First-principles data

Crystal & Space group & Case & Functional & Remark & Result \\
\hline
monoclinic ZrO$_2$ & - & C$_\text{O}$ defect, 3-fold Zr-coordinated O site, mean distance 2.09 Å, total magnetic moment 1 μB for q = +5 and 0 μB for q = +4, metastable configuration for q = +5 & r2SCAN meta-GGA & it has rearranged away from the named sites; one charge is never the lowest (negative U); such barriers missed their lab check, and real ones can be far lower & classical e⁻ capture barrier (CCD curve crossing, q$_{initial}$ = +5) 2.21 eV \\
amorphous ternary oxide containing gallium and zinc in a mole ratio of 5 to 1 & - & Ga atom (bonded to 4 O; 3.76 Å from the defect) at an O vacancy with one H 2.1 Å away (charge -1; as H on metal; the missing O was bonded to 3 Ga; the metals nearest to the vacant site are Ga at 1.5 Å, Ga at 1.7 Å, Ga at 2.5 Å, Ga at 3.5 Å and Zn at 3.5 Å) & r2SCAN meta-GGA & such values missed their lab check; a learned potential made the glass; metals trap two of the electrons & gallium-71 quadrupolar coupling C_Q 5.8 MHz; electric field gradient asymmetry parameter 0.71 \\
cubic Ir & Fm$\bar{3}$m & cleavage along the (110) plane, stepped cut, 2.72 × 7.69 Å cell & r2SCAN meta-GGA & not checked against measurements; r2SCAN probably overstates the clean faces' magnetism & ideal work of separation to form two relaxed surfaces in the most favorable configuration found with r2SCAN 6.21 J/m² \\
amorphous ternary oxide containing indium and zinc in a mole ratio of 1 to 2 & - & O atom (of a hydroxyl; neighbours Zn at 2.05 Å (which has 4 O), Zn at 2.23 Å (4 O), In at 2.29 Å (6 O), Zn at 2.44 Å (5 O); H at 0.972 Å; 0.97 Å from the defect) at interstitial H (charge +1; as a hydroxyl; nearest metals Zn at 2.4 Å, Zn at 2.6 Å, Zn at 2.6 Å, In at 2.7 Å and Zn at 2.8 Å), smeared by 1 eV, energy axis anchored to the peak position measured for ZnO & LAK with a full core hole on r²SCAN geometries & not checked against measurements; a learned potential made the glass & absolute height of the 1st of 2 peaks in the oxygen K-edge absorption spectrum 1.33 Mb; peak absorption cross section at the oxygen K edge (2nd peak out of 2) 0.44 Mb \\
polar orthorhombic HfO$_2$ & Pca2$_1$ & Ti$_\text{Hf}$–O$_\text{i}$ center, charge +1, spin 1/2, about C1 symmetry, nucleus: Hf with 7 O at 2.03 to 2.25 Å, 4.61 Å from the atom with the most spin & DD-PBE0 on HSE06 geometries & this charge is never the stable one; the electron may be partly the host's own; the isotropic part lacks core polarization & isotropic component of the ¹⁷⁷Hf hyperfine tensor 3.58 MHz; ¹⁷⁷Hf anisotropic hyperfine parameter b (A∥ = a + 2b) 0.56 MHz \\
2×1-reconstructed Si(001), otherwise H-terminated & - & reaction H2S(g) → SH* + H* (dissociative adsorption) at neighbouring atoms of two dimers in one row (bare Si and bare Si), 2.36 nm² slab cell & rev-vdW-DF2//r²SCAN+rVV10 & not checked against measurements & adsorption energy of the reactant before it reacts (negative values mean binding) -0.24 eV; reaction energy ΔE, separated reactants → product -2.80 eV \\
amorphous 1:1:4 indium-gallium-zinc oxide & - & O atom (bonded to 4 Zn; 2.96 Å from the defect) at interstitial H (charge +1; as a hydroxyl; nearest metals Zn at 2.3 Å, Ga at 2.4 Å, Zn at 2.5 Å, Ga at 2.6 Å and Zn at 3.1 Å) & r2SCAN meta-GGA & such values missed their lab check; a learned potential made the glass; includes a lasting rearrangement of the glass & ¹⁷O quadrupolar coupling constant C_Q 2.23 MHz; electric field gradient asymmetry parameter 0.73 \\
α-cristobalite SiO2(101) with 4.9 single silanols per nm² & - & reaction O-H* + O-SiH3* → (O)2SiH2* + H2 (later ligand exchange; following O-H* + SiH3(NiPr2) → O-SiH3* + HNiPr2; the grafted Si is bonded to one O of the surface), 1.63 nm² cell & transition-state theory on r²SCAN+rVV10 & this method missed its lab check on barriers & log10 of the first-order rate constant for barrier crossing in 1/s at 100 °C -9.6; log10 of the first-order rate constant for barrier crossing in 1/s at 200 °C -5.2; log10 of the first-order rate constant for barrier crossing in 1/s at 300 °C -2.4; log10 of the first-order rate constant for barrier crossing in 1/s at 400 °C -0.3 \\
wurtzite ZnO & - & Tc on Zn's site, charge +2, spin 1/2, about Cs symmetry, nucleus: O with 3 Zn at 1.95 to 1.97 Å and 1 Tc at 2.15 Å, 2.15 Å from the atom with the most spin & DD-PBE0 on HSE06 geometries & the ground state is unsure; rough, as it's sensitive to the k-mesh & ¹⁷O A$_{iso}$ 1.92 MHz; anisotropic part b of the ¹⁷O hyperfine interaction (A∥ = a$_{iso}$ + 2b) -1.90 MHz \\
gas-phase dissociative electron attachment e⁻ + BCpMe2 → BCpMe + CH3⁻ & - & - & B2GP-PLYP-D3(BJ)//ωB97X-D3(BJ) & not checked against measurements & thermochemical threshold E$_{th}$(0 K) 4.14 eV \\
silicon oxycarbide (amorphous, 9 at% C, 0 at% H, model formula Si$_{42}$C$_{10}$O$_{64}$) & - & reaction Si-C + HCl → Si-Cl + H-C of one molecule with one Si-C bond, at one 1.89 Å bond picked as typical, with the attacked Si bonded to 2 O and 2 C, and the leaving C to 4 Si at angles of 82°, 112° and 120° to the bond, at the transition state & r²SCAN+rVV10 & the glass is a bond-switching model & partial charge of the attacked silicon from Bader analysis 3.03 e; atoms-in-molecules (AIM) net charge of the leaving carbon -2.40 e; Bader effective charge of the Cl atom originating from the molecule -0.56 e; Bader charge q(H) of the transferred atom 0.18 e \\
NH3-assisted hydrolysis of the Si–N bond in the silicon nitride cluster model Si(OH)3-NHSi(OH)3 in aqueous solution & - & 3 extra explicit H2O, [etchant] = 1 M, associative pathway & ωB97M-V/SMD//B3LYP-D4 & this method missed its lab check; the change with temperature is unreliable; ωB97M-V's Si-N barriers are far below those from measured etch rates & largest free energy barrier at 80 °C measured from the reactants or any preceding minimum 73.0 kJ mol⁻¹; log10 of the pseudo-first-order Eyring rate constant per bond in s⁻¹ at 80 °C and 1 mol/L etchant 2.1 \\